GeSi5 (Imm2, #44) was studied in HSE06, where its computed lowest direct band-gap energy E_dir equals 1.674 eV. ordered Cs2CaTe1.5S0.5 (Cm, #8) (sheared by +1.5% between the [001] and [010] axes) was studied in PBEsol+D3, where its computed lowest direct band-gap energy E_dir equals 2.382 eV. Within r2SCAN+D4, HgPSeS2 (C2/m, #12) is found to have a computed lowest direct band-gap energy E_dir of 1.232 eV. 4H-tin disulfide (6 GPa) was studied in PBEsol+D3, where its computed lowest direct band-gap energy E_dir equals 1.310 eV. When SnS2 (CdI2 type (C6), P-3m1) at ambient pressure is measured, the smallest direct gap is 2.88 eV (direct transition, optical absorption).